DFT results

r2SCAN+rVV10 shifted to the HSE06 gap run on KNaS3 (Cmc21, No. 36) finished: index of refraction along a at a wavelength of 589 nm = 2.41, refractive index at 589 nm for light polarized along b = 1.83, refractive index along the c axis at 589 nm = 2.13